Simulation summary

[SOGGA] Sc3Te4 (C2/m), (110) surface, 11.6 Å film: WF = 4.17 eV
[LDA] Mo1 Ta2 Ti1(010) slab (Immm, #71), d_slab = 6.9 Å: WF = 4.89 eV